O interstitial in 2:3:1 (In:Ga:Zn) amorphous In-Ga-Zn oxide, at a site where it rests at charge 0 as a peroxide ion, with O bonded to Ga at 2.11 Å, In at 2.20 Å, In at 2.54 Å, and O bonded to Ga at 2.16 Å, In at 2.17 Å, In at 2.48 Å
functional: HSE06
remark: a learned potential made the glass; not checked against measurements, and a related check on crystals missed; the RPA puts such levels lower in energy; one site in one model; includes a lasting rearrangement of the glass
transition level below conduction band (0/-2): 1.24 eV

ZrRhGa in P-62m, No. 189, r2SCAN-relaxed structure
functional: HSE06
mean Fermi velocity: 4.64 ×10⁵ m/s

amorphous Ga-Zn oxide (Ga:Zn = 2:1), Ga atom (with a share of the trapped electrons; neighbours O at 1.89, 1.95, 2.00 and 2.02 Å; nearest metal Ga at 2.57 Å; 1.74 Å from the defect) at an O vacancy (charge 0; the missing O was bonded to 3 Ga; nearest metals Ga at 1.6 Å, Ga at 1.7 Å, Ga at 2.4 Å, Ga at 2.8 Å and Zn at 3.1 Å)
functional: r2SCAN
remark: a learned potential made the glass; includes a lasting rearrangement of the glass
gain of s electrons in the atom's sphere (relative to the same atom without the defect): 0.07

S_Nb defect 0.7 Å beneath the Si-terminated (10-12) surface of NbSi₂, S moves off-site on relaxation
functional: rev-vdW-DF2
remark: this method missed its lab check on pure metals
substitution energy (S taken from gaseous H2S minus H2, Nb returned to solid Nb): 0.90 eV
segregation energy (from the like site 4.1 Å deep, negative if this site is favored): -2.86 eV

a-InGaZnO₄ cooled at a rate of 3 × 10¹² K/s, O atom (bonded to 2 In, 1 Ga and 1 Zn; 3.98 Å from the defect) at interstitial H (charge -1; as a hydroxyl; nearest metals Zn at 2.4 Å, Ga at 2.5 Å, In at 2.6 Å, In at 2.7 Å and Zn at 3.0 Å)
functional: r2SCAN
remark: not checked against measurements; a learned potential made the glass; it may ionize in a larger cell; metals trap two of the electrons, and in HSE06 such forms are almost never as stable as charge +1; includes a lasting rearrangement of the glass; without the cell's charged background, about 0.2 eV higher per unit of positive charge; with the core hole its sign may differ
initial-state O 1s binding-energy shift (relative to its element's mean in the defect-free film): 0.53 eV
initial-state O 1s binding-energy shift (relative to the same atom without the defect): 0.17 eV

β-silicon nitride, Rh on the Si site (Rh_Si), spin state with total moment 3 μB for defect charge -2 and 2 μB for defect charge -3, metastable form of the defect at charge -3
functional: HSE06
remark: one charge is never the lowest (negative U); such energies were too low in their lab check
vertical emission energy if radiative (electron capture at charge -2): 0.18 eV
vertical photoionization energy (electron release from charge -3): 2.21 eV
vertical emission energy if radiative (hole capture at charge -3): 3.55 eV
vertical photoionization energy (hole release from charge -2): 5.59 eV

low-cristobalite SiO₂(101) with 4.9 single silanol groups per square nanometre, reaction O-SiMe2(NMe2)* + NH2 → O-SiMe(NMe2)(CH2)* + NH3 (hydrogen abstraction by a radical; following O-H* + SiMe2(NMe2)2 → O-SiMe2(NMe2)* + HNMe2; the grafted Si is bonded to one O of the surface), surface cell area 1.63 nm²
functional: transition-state theory on ωB97M-V//r2SCAN+rVV10
remark: not checked against measurements; depends on whether the radical takes a hydrogen bond
log10 of the rate of crossing the barrier in s⁻¹ (from the gas at 1 Torr, per free site, 100 °C): -1.7
log10 of the rate of crossing the barrier in s⁻¹ (from the gas at 1 Torr, per free site, 200 °C): -0.6
log10 of the rate of crossing the barrier in s⁻¹ (from the gas at 1 Torr, per free site, 300 °C): 0.1
log10 of the rate of crossing the barrier in s⁻¹ (from the gas at 1 Torr, per free site, 400 °C): 0.6
log10 of the rate constant of crossing the barrier in s⁻¹ (from the adsorbed state, 100 °C): 5.2
log10 of the rate constant of crossing the barrier in s⁻¹ (from the adsorbed state, 200 °C): 6.6

wurtzite aluminum nitride in P6₃mc, No. 186, C on the Al site (C_Al), q = -1, C relaxed off-site, no electron–phonon scattering, defect density 1e20 cm⁻³
functional: PBEsol (partly with r2SCAN force constants) + T-matrix and Boltzmann transport
remark: the same calculation in r2SCAN missed its lab check on dopants that give free carriers; the defect's scattering is probably a little low
mean phonon-defect scattering rate from the force-constant change alone (2 THz): 0.44 ns⁻¹
mean phonon-defect scattering rate from the force-constant change alone (3 THz): 2.6 ns⁻¹
mean phonon-defect scattering rate from the force-constant change alone (4 THz): 10 ns⁻¹
mean phonon-defect scattering rate from the force-constant change alone (6 THz): 130 ns⁻¹
mean phonon-defect scattering rate from the force-constant change alone (8 THz): 140 ns⁻¹
mean phonon-defect scattering rate from the force-constant change alone (12 THz): 120 ns⁻¹

L12 YPt3 in Pm-3m, r2SCAN structure
functional: PBEsol + Boltzmann transport with a constant mean free path
remark: the same calculation in r2SCAN missed its lab check
ordinary weak-field Hall coefficient at 295 K (negative if electron-like): 3.24 ×10⁻¹⁰ m³/C

third intermediate in the aqueous cleavage of the Si-N bond of Si(OSiH3)(NH2)2-NHSiH3 (a cluster model of silicon oxynitride) by acid hydrolysis with H3O⁺, 3 further explicit waters, etchant at 1 mol/L, associative path; at this point: adduct
functional: ωB97M-V/SMD//B3LYP-D4
Si-N Wiberg bond order (bond to the leaving group): 0.79
intrinsic atomic orbital charge on the central Si: 1.79 e
intrinsic atomic orbital charge on the leaving N: -1.18 e

ruthenium metal in P6₃/mmc, No. 194, (0001) cleavage through a layer of interstitial O, Γ_O = 3.95 nm⁻² (1 per 4 primitive 2D cells), cell charge q = 0, cleaved between atomic planes spaced by 2.13 Å
functional: PBEsol on rescaled r2SCAN geometries
remark: not checked against measurements
change in the rigid work of separation per O atom (from the pure crystal's): -2.80 eV
peak traction (in rigid separation, estimated at r2SCAN's peak opening): 37.5 GPa
relative change in the peak traction (from the pure crystal's, estimated at r2SCAN's peak opening): -11.0 %

Cu (111), bare, reaction [C5H7O2]* + Hf(NMe2)4 → NMe2* + [C5H7O2]Hf(NMe2)3* (Hf(NMe2)4 = tetrakis(dimethylamido)hafnium) at a full inhibitor layer of acetylacetone (enol) (bound by Hacac → C5H7O2* + ½ H2; 2.7 per nm²), less one molecule per cell,, surface cell area 1.48 nm², p = 10 Pa
functional: transition-state theory on optB88-vdW//r2SCAN+rVV10
remark: not checked against measurements; a product has no bond to the surface, and might desorb; from a constrained structure, not a true saddle; the product can fall back, so it assumes a further step that takes 1 s; with estimated vibrations
log10 of the net rate per site in s⁻¹, ignoring competing reactions (150 °C): 4.0
log10 of the net rate per site in s⁻¹, ignoring competing reactions (250 °C): 0.1
log10 of the net rate per site in s⁻¹, ignoring competing reactions (350 °C): -2.8